DFT results

Q: What does rev-vdW-DF2 give for SiI4 (I-42m, #121)?
A: The minimum optical phonon frequency ω_min at the Γ point (imaginary modes negative) is 30.74 cm-1.

Q: What does r2SCAN+D3(BJ) give for LaH2I (R-3m)?
A: The minimum optical phonon frequency ω_min at the Γ point (imaginary modes negative) is 36.08 cm-1.

Task: estimate the MACE-MPA-0 (machine-learned potential) result for V2TaC2 (R-3m, #166).
Answer: minimum optical phonon frequency ω_min at the Γ point (imaginary modes negative) 139.6 cm-1

Q: What does PET-OMat-S (machine-learned potential) give for LuScB2O6 (R-3) (-0.5% uniaxial strain along [0001])?
A: The minimum optical phonon frequency ω_min at the Γ point (imaginary modes negative) is 137.0 cm-1.

Task: estimate the MACE-MPA-0 (machine-learned potential) result for CdAu (Pnma, #62).
Answer: minimum optical phonon frequency ω_min at the Γ point (imaginary modes negative) 39.55 cm-1

Task: estimate the DFT-HSE06 result for InTi2N (R-3m, #166).
Answer: minimum optical phonon frequency ω_min at the Γ point (imaginary modes negative) 106.0 cm-1

Q: What does DFT-HSE06 give for TiPt4Al3 (I4/mmm) (on the lattice of TiRu4Al3)?
A: The minimum optical phonon frequency ω_min at the Γ point (imaginary modes negative) is 35.02 cm-1.

Task: estimate the vdW-DF2 result for GaCuPdHf (F-43m, #216).
Answer: minimum optical phonon frequency ω_min at the Γ point (imaginary modes negative) 106.7 cm-1

Q: What does DFT-PBEsol give for ThCr2Si2-type Co2LaP2?
A: The minimum optical phonon frequency ω_min at the Γ point (imaginary modes negative) is 115.6 cm-1.

Q: What does SOGGA give for Au2AgPSe4 (I222, #23) (1.5 GPa)?
A: The minimum optical phonon frequency ω_min at the Γ point (imaginary modes negative) is -45.63 cm-1.

Q: What does PET-OMAD-S (machine-learned potential) give for PbMg2SiPAs3 (P1, #1)?
A: The minimum optical phonon frequency ω_min at the Γ point (imaginary modes negative) is 52.80 cm-1.

Q: What does DFT-PBEsol give for SrAuF5 (P-1)?
A: The minimum optical phonon frequency ω_min at the Γ point (imaginary modes negative) is 37.26 cm-1, the average electronic part of the relative permittivity is 2.406 and the polarization-averaged long-wavelength refractive index is 1.551.

Q: What does DFT-PBEsol give for IrTiSc (P-62m, #189)?
A: The minimum optical phonon frequency ω_min at the Γ point (imaginary modes negative) is 68.97 cm-1.

Task: estimate the DFT-r2SCAN result for CoZr2Si2 (C2/m, #12) ([010] axis strained by +1.6%, remaining dimensions unchanged).
Answer: minimum optical phonon frequency ω_min at the Γ point (imaginary modes negative) 124.2 cm-1

Task: estimate the MACE-MPA-0 (machine-learned potential) result for GaYOSe2 (P4/nmm, #129).
Answer: minimum optical phonon frequency ω_min at the Γ point (imaginary modes negative) -89.07 cm-1

Q: What does DFT-r2SCAN give for Zr4CN (Cmmm) (-2% biaxial strain in the (010) plane)?
A: The minimum optical phonon frequency ω_min at the Γ point (imaginary modes negative) is 57.59 cm-1.

Q: What does DFT-PBEsol give for ZnPt3CaSr (R3m, #160) (uniaxially strained by +0.75% along [1-100])?
A: The minimum optical phonon frequency ω_min at the Γ point (imaginary modes negative) is 75.69 cm-1.

Q: What does DFT-PBEsol give for PtCo2Nb (Fm-3m, #225)?
A: The minimum optical phonon frequency ω_min at the Γ point (imaginary modes negative) is 131.8 cm-1.

Q: What does DFT-PBEsol give for GaRhMg (P-62m, #189)?
A: The minimum optical phonon frequency ω_min at the Γ point (imaginary modes negative) is 77.95 cm-1.

Task: estimate the DFT-r2SCAN result for SnGe4C (I-4m2, #119).
Answer: minimum optical phonon frequency ω_min at the Γ point (imaginary modes negative) 58.17 cm-1

Q: What does DFT-HSE06 give for CoMn3B2 (Fmm2) (remark: doubtful)?
A: The minimum optical phonon frequency ω_min at the Γ point (imaginary modes negative) is -336.8 cm-1.

Task: estimate the DFT-r2SCAN result for RbTlGe2Cl6 (R3) (remark: doubtful: it relaxed to a cell whose proportions differ from the given one's by over 8%).
Answer: minimum optical phonon frequency ω_min at the Γ point (imaginary modes negative) 31.84 cm-1, average electronic part of the relative permittivity 3.343 and polarization-averaged long-wavelength refractive index 1.828

Task: estimate the r2SCAN+D3(BJ) result for Al4TeSe2S (Pm, #6).
Answer: minimum optical phonon frequency ω_min at the Γ point (imaginary modes negative) 62.14 cm-1

Task: estimate the DFT-PBEsol result for GaTa (Cmcm, #63).
Answer: minimum optical phonon frequency ω_min at the Γ point (imaginary modes negative) 78.83 cm-1, λe-ph 0.219 and electron mean free path (EMFP) at 300 K 14.00 nm